Crystal	Space group	Theory	Remark	ΔE relative to the rutile structure [meV per atom]
WO2	Fm-3m	RPA@r²SCAN	doubtful: it includes the strain energy of another functional's geometry	349.7